DFT results

Task: estimate the vdW-DF-C09 result for CsRb3S2 [P-4m2].
Answer: C13 14.39 GPa, C33 35.49 GPa, C44 4.64 GPa, Voigt-Reuss-Hill Poisson ratio ν_VRH 0.362, isotropic aggregate VP 3.024 km/s and transverse elastic wave velocity in the polycrystal 1.406 km/s

Q: What does hybrid DFT (HSE06) give for NbIr2 [P6/mmm]?
A: The C13 is 142.9 GPa, the C44 is 61.57 GPa, the Voigt-Reuss-Hill Poisson ratio ν_VRH is 0.374, the isotropic aggregate VP is 4.926 km/s, the transverse elastic wave velocity in the polycrystal is 2.211 km/s and the Debye temperature (elastic) is 298.6 K.

Task: estimate the DFT (r2SCAN) result for CsLaTe2 [No. 194].
Answer: C13 16.76 GPa, C33 44.27 GPa, C44 15.90 GPa, Voigt-Reuss-Hill Poisson ratio ν_VRH 0.267, isotropic aggregate VP 3.002 km/s and transverse elastic wave velocity in the polycrystal 1.694 km/s

Q: What does DFT (r2SCAN) give for manganese germanium nitride (MnGeN2) [No. 194]?
A: The C13 is 112.5 GPa, the C33 is 594.5 GPa, the C44 is 122.6 GPa, the largest atomic spin magnetic moment is 2.708 μB, the Voigt-Reuss-Hill Poisson ratio ν_VRH is 0.240 and the isotropic aggregate VP is 7.658 km/s.
In experiments on MnGeN2 (Pna21), the ordered moment is 3.5 μB (for Mn, 298 K).

Task: estimate the DFT (PBEsol) result for Pd2AgSb [P4/mmm].
Answer: C13 144.7 GPa, C33 156.1 GPa, C44 57.52 GPa, Voigt-Reuss-Hill Poisson ratio ν_VRH 0.423, isotropic aggregate VP 3.942 km/s and transverse elastic wave velocity in the polycrystal 1.441 km/s

Task: estimate the rev-vdW-DF2 result for CdI2-type hafnium(IV) telluride.
Answer: C13 11.75 GPa, C33 40.80 GPa, C44 17.17 GPa and Voigt-Reuss-Hill Poisson ratio ν_VRH 0.195

Task: estimate the DFT (PBEsol) result for AlCuMg2Te4 [No. 121].
Answer: C13 38.23 GPa, C33 62.89 GPa, C44 19.87 GPa, Voigt-Reuss-Hill Poisson ratio ν_VRH 0.341, isotropic aggregate VP 3.855 km/s and transverse elastic wave velocity in the polycrystal 1.893 km/s

Q: What does DFT (PBEsol) give for Al6BN8Sc [No. 156]?
A: The C13 is 114.1 GPa, the C33 is 382.9 GPa, the C44 is 28.10 GPa, the Voigt-Reuss-Hill Poisson ratio ν_VRH is 0.404, the isotropic aggregate VP is 8.730 km/s and the transverse elastic wave velocity in the polycrystal is 3.497 km/s.

Task: estimate the DFT (r2SCAN) result for W2RuNi [P4/mmm].
Answer: C13 220.8 GPa, C33 460.1 GPa, C44 174.6 GPa and Voigt-Reuss-Hill Poisson ratio ν_VRH 0.312

Task: estimate the DFT (PBEsol) result for CuAlS2 [P42/m].
Answer: C13 3.99 GPa, C33 69.52 GPa, C44 3.45 GPa, Voigt-Reuss-Hill Poisson ratio ν_VRH 0.268, isotropic aggregate VP 2.897 km/s and transverse elastic wave velocity in the polycrystal 1.630 km/s

Q: What does WC give for CoCuIn [No. 107]?
A: The C13 is 140.7 GPa, the C33 is 176.6 GPa, the C44 is 88.25 GPa, the Voigt-Reuss-Hill Poisson ratio ν_VRH is 0.360, the isotropic aggregate VP is 4.801 km/s and the transverse elastic wave velocity in the polycrystal is 2.243 km/s.

Q: What does DFT (r2SCAN) give for CTa2Zn [No. 166] (at the lattice parameters of Mo2ZnC)?
A: The C13 is 172.8 GPa, the C33 is 373.9 GPa, the C44 is 145.5 GPa, the Voigt-Reuss-Hill Poisson ratio ν_VRH is 0.301, the isotropic aggregate VP is 5.548 km/s and the transverse elastic wave velocity in the polycrystal is 2.961 km/s.

Q: What does DFT (PBEsol) give for InGaAl5As7 [R3m]?
A: The C13 is 36.42 GPa, the C33 is 135.6 GPa, the C44 is 32.83 GPa, the Voigt-Reuss-Hill Poisson ratio ν_VRH is 0.270, the Vickers hardness (empirical model) is 5.666 GPa and the isotropic aggregate VP is 5.289 km/s.

Task: estimate the DFT (r2SCAN) result for LaNiPt2 [No. 123].
Answer: C13 115.9 GPa, C33 220.4 GPa, C44 52.17 GPa, Voigt-Reuss-Hill Poisson ratio ν_VRH 0.340, isotropic aggregate VP 3.900 km/s and transverse elastic wave velocity in the polycrystal 1.921 km/s

Q: What does DFT (r2SCAN) give for Bi2ClO4Sc [No. 123]?
A: The C13 is 34.39 GPa, the C33 is 98.22 GPa, the C44 is 25.32 GPa, the Voigt-Reuss-Hill Poisson ratio ν_VRH is 0.277, the isotropic aggregate VP is 4.395 km/s and the transverse elastic wave velocity in the polycrystal is 2.440 km/s.

Task: estimate the DFT (r2SCAN) result for Bi3FeLa2Rh4 [No. 115] (remark: not the ground state).
Answer: C13 110.6 GPa, C33 153.5 GPa, C44 32.83 GPa, largest atomic spin magnetic moment 3.249 μB, Voigt-Reuss-Hill Poisson ratio ν_VRH 0.398 and isotropic aggregate VP 3.677 km/s

Task: estimate the optB88-vdW result for CsIrS2 [R3m].
Answer: C13 40.78 GPa, C33 116.8 GPa, C44 32.86 GPa, Voigt-Reuss-Hill Poisson ratio ν_VRH 0.270, isotropic aggregate VP 4.293 km/s and transverse elastic wave velocity in the polycrystal 2.409 km/s

Task: estimate the DFT (PBEsol) result for BiSeTeTl [No. 187].
Answer: C13 28.00 GPa, C33 56.25 GPa, C44 23.41 GPa, Voigt-Reuss-Hill Poisson ratio ν_VRH 0.297, isotropic aggregate VP 2.753 km/s and transverse elastic wave velocity in the polycrystal 1.480 km/s

Q: What does BEEF-vdW give for As3Be4Rb [No. 123]?
A: The C13 is 19.31 GPa, the C33 is 69.74 GPa, the C44 is 25.26 GPa, the Voigt-Reuss-Hill Poisson ratio ν_VRH is 0.222, the isotropic aggregate VP is 4.717 km/s and the transverse elastic wave velocity in the polycrystal is 2.821 km/s.

Q: What does DFT (r2SCAN) give for ErGa5Ni [No. 123] (at the lattice parameters of ScNiGa5)?
A: The C13 is 68.78 GPa, the C33 is 227.7 GPa, the C44 is 40.11 GPa, the largest atomic spin magnetic moment is 2.645 μB, the Voigt-Reuss-Hill Poisson ratio ν_VRH is 0.281 and the isotropic aggregate VP is 4.725 km/s.

Task: estimate the DFT (PBEsol) result for CrV2ZnN [P4/mmm].
Answer: C13 145.6 GPa, C33 419.0 GPa, C44 80.39 GPa, Voigt-Reuss-Hill Poisson ratio ν_VRH 0.367, isotropic aggregate VP 6.854 km/s and transverse elastic wave velocity in the polycrystal 3.143 km/s

Q: What does DFT (PBEsol) give for B4P3As [I-42m]?
A: The C13 is 79.47 GPa, the C33 is 327.4 GPa, the C44 is 177.4 GPa, the Voigt-Reuss-Hill Poisson ratio ν_VRH is 0.140, the Vickers hardness (empirical model) is 23.22 GPa and the isotropic aggregate VP is 10.04 km/s.

Q: What does DFT (r2SCAN) give for MgSr2Te3 [No. 164]?
A: The C13 is 26.19 GPa, the C33 is 68.40 GPa, the C44 is 26.21 GPa, the Voigt-Reuss-Hill Poisson ratio ν_VRH is 0.270, the isotropic aggregate VP is 3.758 km/s and the transverse elastic wave velocity in the polycrystal is 2.110 km/s.

Task: estimate the DFT (PBEsol) result for Li4S4Zr [No. 121].
Answer: C13 18.32 GPa, C33 29.40 GPa, C44 10.49 GPa, Voigt-Reuss-Hill Poisson ratio ν_VRH 0.288, isotropic aggregate VP 4.550 km/s and transverse elastic wave velocity in the polycrystal 2.483 km/s

Task: estimate the DFT (PBEsol) result for CrN4Ti4 [No. 87].
Answer: C13 94.71 GPa, C33 590.1 GPa, C44 148.1 GPa, Voigt-Reuss-Hill Poisson ratio ν_VRH 0.220, isotropic aggregate VP 9.278 km/s and transverse elastic wave velocity in the polycrystal 5.558 km/s

Q: What does r2SCAN+D3(BJ) give for COSe [No. 160]?
A: The C13 is 1.18 GPa, the C33 is 32.39 GPa, the C44 is 2.75 GPa and the Voigt-Reuss-Hill Poisson ratio ν_VRH is 0.244.

Q: What does DFT (PBEsol) give for YFe2Al2 [I4/mmm]?
A: The C13 is 88.72 GPa, the C33 is 159.7 GPa, the C44 is 60.61 GPa, the largest atomic spin magnetic moment is 0.687 μB, the Voigt-Reuss-Hill Poisson ratio ν_VRH is 0.323 and the isotropic aggregate VP is 5.664 km/s.

Q: What does rVV10 give for Br6Pb2Sr [No. 166]?
A: The C13 is 14.32 GPa, the C33 is 19.46 GPa, the C44 is 9.07 GPa and the Voigt-Reuss-Hill Poisson ratio ν_VRH is 0.316.

Task: estimate the DFT (r2SCAN) result for Be3Mg3Se5Te [No. 156].
Answer: C13 34.10 GPa, C33 125.3 GPa, C44 18.81 GPa, Voigt-Reuss-Hill Poisson ratio ν_VRH 0.310, isotropic aggregate VP 4.908 km/s and transverse elastic wave velocity in the polycrystal 2.574 km/s

Task: estimate the DFT (PBEsol) result for SrPdH6 [R-3m].
Answer: C13 22.50 GPa, C33 62.73 GPa, C44 25.12 GPa, median of the energy distribution of optical transitions 4.393 eV, Voigt-Reuss-Hill Poisson ratio ν_VRH 0.227 and isotropic aggregate VP 4.131 km/s

Q: What does DFT (r2SCAN) give for MnPd2Pt9 [No. 123]?
A: The C13 is 207.4 GPa, the C33 is 306.4 GPa, the C44 is 89.77 GPa, the largest atomic spin magnetic moment is 4.153 μB, the Voigt-Reuss-Hill Poisson ratio ν_VRH is 0.366 and the isotropic aggregate VP is 4.262 km/s.

Q: What does DFT (r2SCAN) give for FeGaV [No. 107]?
A: The C13 is 166.9 GPa, the C33 is 241.1 GPa, the C44 is 109.6 GPa, the Voigt-Reuss-Hill Poisson ratio ν_VRH is 0.295, the isotropic aggregate VP is 6.410 km/s and the transverse elastic wave velocity in the polycrystal is 3.454 km/s.